DFT results

orthorhombic Ru5Ir6Co (001) surface (space group Immm), 5.7-Å-thick slab | r²SCAN (remark: doubtful) | mean distance to the nearest neighbour: 2.623 Å | distance between the film's outermost nuclei: 3.715 Å | shortest distance between two atoms: 2.607 Å
trigonal Y3IrRhPtZn3 (space group P3) | r²SCAN+rVV10 | density of states within about 0.4 eV of the Fermi level: 0.523 states/eV per atom
L12 AgCu3 (111) surface, 6.4-Å-thick slab | GGA-PBEsol (remark: doubtful: the k-mesh, or the interpolation on it, may be too coarse) | density of states within about 0.2 eV of the Fermi level: 0.580 states/eV per atom
RbAu2PSe4 (space group I222), (010) surface, 16.0 Å film | GGA-PBEsol | ionization energy: 4.84 eV
AgCd2GaS4 (space group Pmn21), O substituting for S (site 3 of 3), 1 in 16 | HISS | calculated widest gap near the Fermi level: 2.650 eV | calculated gap between filled and empty levels: 2.650 eV; vs experiment: undoped AgCd2GaS4 (orthorhombic, Pmn21): optical gap 2.15 eV (300 K)
triclinic CaSb2S4 (space group P1), neutral S vacancy (site 5 of 8), 28-atom cell, chemical potentials of the pure elements | LDA (remark: doubtful: it includes the strain energy of another functional's geometry) | defect formation energy: 1.36 eV
Zn2AlGa3Se4S4 (space group P222) | GGA-PBEsol | energy of formation: -0.73 eV/atom
Al3Ga3NP3As2 (space group Pm) | r²SCAN | energy of formation: -0.53 eV/atom